Computed values

At the r²SCAN level, Hf3Al (P6_3/mmc) shows a density ρ of 11.52 g/cm^3, a formation energy ΔE_cp relative to the most competing phases of 18 meV per atom, an E_coh of 5.91 eV/atom and a DOS(E_F) of 0.53 per eV per atom.
At the r²SCAN linear response level, CrRh5 (Cmmm) (transition: Curie) shows a Curie temperature T_C in the mean-field approximation (linear-response method) of 698 K, a Curie-Weiss temperature from linear response of 698 K and a width of the magnon spectrum calculated by linear response of 236 meV.
At the r²SCAN level, Ag8Ir(BC4N4)7(CN)4 (P1) shows a density ρ of 2.29 g/cm^3, a formation energy ΔE_cp relative to the most competing phases of 568 meV per atom and an E_coh of 5.56 eV/atom.
At the r²SCAN level, Ti3NiC (Cmcm) (remark: −0.83 eV and −1.13 eV on other faces) shows a r²SCAN adsorption energy of H of -1.20 eV.